First-principles data

With hybrid DFT (HSE06), we obtain for Zr on Al's site next to Zr on Al's site in alpha-Al2O3 (R-3c) (charge -1, spin 1/2, about Ci symmetry, nucleus: Al with 6 O at 1.85 to 2.00 Å, 2.91 Å from the atom with the most spin, mean of 2 alike) (remark: the isotropic part lacks core polarization) a ²⁷Al principal hyperfine constant A_ii (smallest in magnitude) of 7.06 MHz, a principal ²⁷Al hyperfine coupling of second-largest magnitude of 7.39 MHz and a ²⁷Al principal hyperfine constant A_ii (largest in magnitude) of 8.38 MHz.